Crystal & Symmetry & Case & Method & Remark & Result \\
\hline
SiO2/strained-Si0.75Ge0.25(110) (in-plane lattice constant of Si) & - & O atom (bonded to 2 Si at 1.61 Å with an angle of 140°; 3.8 Å from the defect's centre; 3.5 Å into the amorphous SiO2 from the interface) at a Si dangling bond (backed by three Si, a centre of the Pb family) with added F (charge 0; 0.3 Å into the Si0.75Ge0.25 from the interface) in a stack & HSE06 ΔSCF & atoms' shifts narrowly missed their lab check; one small model of the interface & core-level O 1s binding-energy shift (relative to the mean line inside the amorphous SiO2 without the defect) -0.25 eV \\
bilayer of a-ZrO2 on top of a-Al2O3 & - & O atom (bonded to 3 Al at 1.75 to 1.96 Å; 4.3 Å from the defect's centre; 4.7 Å into the amorphous Al2O3 from the interface) at an O vacancy (charge +2; 3.0 Å into the amorphous Al2O3 from the interface) in a stack & PBEsol ΔSCF on HSE06 geometries & atoms' shifts narrowly missed their lab check; one small model of the interface; includes a wider rearrangement of the stack & core-level O 1s binding-energy shift (relative to the same atom without the defect) 1.43 eV; initial-state part of the O 1s shift (relative to the same atom without the defect) 1.45 eV; final-state (screening) part of the O 1s shift (relative to the same atom without the defect) -0.02 eV \\
monoclinic HfO2 & P21/c & Ca on Hf's site next to Ta on Hf's site, charge -1, atom: O with 1 Ta at 1.96 Å, 1 Hf at 2.01 Å and 1 Ca at 2.21 Å, 2.0 Å from the defect & PBEsol ΔSCF on r2SCAN geometries & such values missed their lab check & core-level O 1s binding-energy shift (relative to the same site in the perfect crystal) -0.28 eV; core-level O 1s binding-energy shift (relative to the mean over O's sites in the perfect crystal) -0.52 eV \\
rutile GeO2 & P42/mnm, tetragonal & Ga_{Ge}–V_{O} center, charge -1, atom: O with 2 Ge at 1.86 to 1.87 Å and 1 Ga at 1.91 Å, 1.9 Å from the defect & r2SCAN ΔSCF & such values missed their lab check & core-level O 1s binding-energy shift (relative to the perfect crystal) -0.59 eV; initial-state part of the O 1s shift (relative to the perfect crystal) -0.56 eV; final-state (screening) part of the O 1s shift (relative to the perfect crystal) -0.03 eV \\
4H-SiC with SiO2 films on its polar faces & - & O atom (bonded to 1 Si at 1.59 Å and 1 Sb at 1.94 Å with an angle of 142°; bonded to the added Sb; 4.8 Å into the amorphous SiO2 from the interface at the Si face (0001) of 4H-SiC) at a Si dangling bond (backed by three O) with Sb in place of the Si (charge 0; 4.8 Å into the amorphous SiO2 from the interface at the Si face (0001) of 4H-SiC) in a stack & r2SCAN ΔSCF on HSE06 geometries & atoms' shifts narrowly missed their lab check; one small model of the interface & core-level O 1s binding-energy shift (relative to the same atom without the defect) -0.96 eV \\
(111) surface of TiN with a full NH overlayer where the next nitrogen layer would lie & - & O atom (in C9H21O3Ti; bonded to C and Ti; accepting an H bond from N; one of 3 alike) of the adsorbed product of the step N-H* + Ti(OiPr)4 → N-Ti(OiPr)3* + iPrOH, 1.08 nm⁻² coverage & RPBE ΔSCF on r2SCAN+rVV10 geometries & not checked against measurements; an idealized termination; the product may have lower forms; the hole is probably overscreened in this small cell & core-level O 1s binding-energy shift (relative to O bonded to C and Ti in gaseous Ti(OiPr)4, after adding the adsorbate-free surface's work function) -1.85 eV \\
amorphous mixed oxide of indium, gallium and zinc in the atomic proportions 2:1:1 & - & O atom (neighbours Ga at 1.86 Å (which has 5 O), Ga at 1.88 Å (5 O), Zn at 2.10 Å (4 O), In at 2.14 Å (6 O)), defect-free, melt-quenched sample 8 & HSE06 ΔSCF on r2SCAN geometries & not checked against measurements; a learned potential made the glass & core-level O 1s binding-energy shift (relative to its element's mean in the defect-free film) 0.91 eV \\
bilayer of a-HfO2 on top of a-Al2O3 & - & O atom (bonded to 3 Al at 1.76 to 1.79 Å; 4.6 Å from the defect's centre; 3.4 Å into the amorphous Al2O3 from the interface) at an O vacancy (charge 0; 5.1 Å into the amorphous Al2O3 from the interface) in a stack & PBEsol ΔSCF on HSE06 geometries & atoms' shifts narrowly missed their lab check; one small model of the interface & core-level O 1s binding-energy shift (relative to the same atom without the defect) -0.15 eV; initial-state part of the O 1s shift (relative to the same atom without the defect) -0.19 eV; final-state (screening) part of the O 1s shift (relative to the same atom without the defect) 0.04 eV \\
bilayer of a-HfO2 on top of a-InGa3Zn2O8 & - & O atom (bonded to 2 Ga at 1.87 to 1.89 Å and 1 Ti at 2.12 Å; bonded to the added Ti; 4.1 Å into the amorphous InGa3Zn2O8 from the interface) at Ti on Ga's site with added H (charge +2; 2.7 Å into the amorphous InGa3Zn2O8 from the interface) in a stack & HSE06 ΔSCF & atoms' shifts narrowly missed their lab check; one small model of the interface; includes a wider rearrangement of the stack & core-level O 1s binding-energy shift (relative to the mean line inside the amorphous InGa3Zn2O8 without the defect) -0.16 eV \\
amorphous mixed oxide of indium, gallium and zinc in the atomic proportions 1:1:2 & - & O atom (of those within 4 Å) whose 1s level changes most at interstitial H (charge -1) & LAK ΔSCF on r2SCAN geometries & not checked against measurements; a learned potential made the glass; without the cell's charged background, about 0.2 eV higher per unit of positive charge; some sites include a lasting rearrangement of the glass; most sites probably have a lower form & core-level O 1s binding-energy shift (relative to its element's mean in the defect-free film, mean over the 3 sites where it's bonded to 1 In and 2 Ga) 0.03 eV; core-level O 1s binding-energy shift (relative to its element's mean in the defect-free film, mean over the 5 sites where it's bonded to 1 In, 1 Ga and 1 Zn) -0.62 eV \\
amorphous Al2O3 on amorphous InGaZn4O7 & - & O atom (bonded to 2 Al at 1.77 to 1.88 Å and 1 Ga at 1.85 Å; 4.7 Å from the defect's centre; 0.5 Å into the amorphous Al2O3 from the interface) at an O vacancy (charge 0; 1.4 Å into the amorphous InGaZn4O7 from the interface) in a stack & PBEsol ΔSCF on HSE06 geometries & atoms' shifts narrowly missed their lab check; one small model of the interface & core-level O 1s binding-energy shift (relative to the same atom without the defect) 0.00 eV; initial-state part of the O 1s shift (relative to the same atom without the defect) -0.04 eV; final-state (screening) part of the O 1s shift (relative to the same atom without the defect) 0.04 eV \\
A-La2O3 & - & Ge_{La}–V_{O} center, charge -1, on the O site with 4 La at 2.37 to 2.45 Å, atom: O with 1 Ge at 2.08 Å and 5 La at 2.60 to 2.92 Å, 2.1 Å from the defect & r2SCAN ΔSCF & such values missed their lab check & core-level O 1s binding-energy shift (relative to the same site in the perfect crystal) 0.46 eV; core-level O 1s binding-energy shift (relative to the mean over O's sites in the perfect crystal) 0.20 eV; initial-state part of the O 1s shift (relative to the same site in the perfect crystal) 0.54 eV; final-state (screening) part of the O 1s shift (relative to the same site in the perfect crystal) -0.08 eV \\